Within TASK, P on Si's site with added H near the interface of nitrided SiO2 on the polar faces of 4H-SiC (3.3 Å into the 4H-SiC from interface 1, the Si face, (0001), of 4H-SiC against nitrided SiO2) (remark: one site in one model; shallow levels aren't counted; the passivant doesn't stay bonded at the defect; its depth differs with its charge) is found to have a trap charge state in equilibrium with EF at Ev of 4H-SiC of 2 e and an equilibrium defect charge with EF aligned to the bottom of the conduction band of 4H-SiC of 0.00 e.